DFT results

According to r2SCAN+rVV10, Nb$_{7}$Ag$_{3}$O$_{19}$ (P6$_{3}$/m) has a crystallographic density D$_{x}$ of 6.10 g/cm3, a formation energy with respect to competing phases of 34 meV per atom and an energy of cohesion of 6.31 eV per atom.

According to r2SCAN, InZn$_{3}$Sr$_{2}$ (Cm) has a crystallographic density D$_{x}$ of 5.33 g/cm3, a formation energy with respect to competing phases of 16 meV per atom, an energy of cohesion of 2.07 eV per atom and a density of states at the Fermi level of 0.45 per eV per atom.

Experimentally, ZnSiAs2 (I-42d) has a density of 4.7 g/cm³ (chalcopyrite). At the r2SCAN level, chalcopyrite ZnSiAs2 (I-42d) shows a crystallographic density D$_{x}$ of 4.71 g/cm3, a formation energy with respect to competing phases of -107 meV per atom and an energy of cohesion of 3.24 eV per atom.

According to r2SCAN, Ga$_{3}$CuSr$_{2}$ (Fmmm) has a crystallographic density D$_{x}$ of 5.02 g/cm3, a formation energy with respect to competing phases of 48 meV per atom, an energy of cohesion of 3.10 eV per atom and a density of states at the Fermi level of 0.40 per eV per atom.

As measured, Mn2CdO4 (I41/amd) has a density of 5520 kg/m³. At the r2SCAN+U level, Mn$_{2}$CdO$_{4}$ (Fddd) shows a crystallographic density D$_{x}$ of 5.66 g/cm3.

According to r2SCAN+D4, Bi$_{8}$Se$_{3}$ (R-3m) has a crystallographic density D$_{x}$ of 8.81 g/cm3, a formation energy with respect to competing phases of 8 meV per atom and a density of states at the Fermi level of 0.06 per eV per atom.

According to r2SCAN, CaGeN (P-3m1) has a crystallographic density D$_{x}$ of 3.83 g/cm3, a formation energy with respect to competing phases of 56 meV per atom, an energy of cohesion of 4.34 eV per atom and a density of states at the Fermi level of 0.02 per eV per atom.

According to r2SCAN+rVV10, VTl$_{3}$Se$_{4}$ (I-43m) has a crystallographic density D$_{x}$ of 7.02 g/cm3, a formation energy with respect to competing phases of -52 meV per atom and an energy of cohesion of 3.47 eV per atom.

According to r2SCAN, Sc4Se3S (Cmmm) has a crystallographic density D$_{x}$ of 4.72 g/cm3, a formation energy with respect to competing phases of 36 meV per atom, an energy of cohesion of 5.22 eV per atom and a density of states at the Fermi level of 0.50 per eV per atom.

At the r2SCAN level, Sn$_{5}$Ga$_{2}$La$_{4}$ (C2/m) shows a crystallographic density D$_{x}$ of 6.54 g/cm3, a formation energy with respect to competing phases of 205 meV per atom, an energy of cohesion of 4.05 eV per atom and a density of states at the Fermi level of 0.46 per eV per atom.

As measured, Tl2SnAs2S6 (P-3) has a density of 5.24 g/cm³ (erniggliite, X-ray density). At the r2SCAN+rVV10 level, Tl2SnAs2S6 (P-3) shows a crystallographic density D$_{x}$ of 5.22 g/cm3, a formation energy with respect to competing phases of -18 meV per atom and an energy of cohesion of 3.36 eV per atom.

Experiment gives ScLaO3 (Pnma) a density of 5.786 g/cm³ (perovskite, from unit-cell volume). At the r2SCAN level, orthorhombic ScLaO$_{3}$ shows a crystallographic density D$_{x}$ of 5.78 g/cm3, a formation energy with respect to competing phases of -63 meV per atom and an energy of cohesion of 7.13 eV per atom.

At the r2SCAN+rVV10 level, Y$_{4}$S$_{5}$ (I4/m) shows a crystallographic density D$_{x}$ of 4.14 g/cm3, a formation energy with respect to competing phases of 9 meV per atom, an energy of cohesion of 6.03 eV per atom and a density of states at the Fermi level of 0.31 per eV per atom.

According to r2SCAN, Re$_{2}$CaSi$_{2}$ (Imma) has a crystallographic density D$_{x}$ of 8.67 g/cm3, a formation energy with respect to competing phases of 59 meV per atom, an energy of cohesion of 5.60 eV per atom and a density of states at the Fermi level of 0.42 per eV per atom.

According to r2SCAN, TcLaSi (P4/nmm) has a crystallographic density D$_{x}$ of 6.68 g/cm3, a formation energy with respect to competing phases of -18 meV per atom, an energy of cohesion of 5.59 eV per atom and a density of states at the Fermi level of 0.53 per eV per atom.

According to r2SCAN, Ga$_{4}$HgP$_{4}$Se (R3m) has a crystallographic density D$_{x}$ of 5.22 g/cm3, a formation energy with respect to competing phases of 29 meV per atom and an energy of cohesion of 3.23 eV per atom.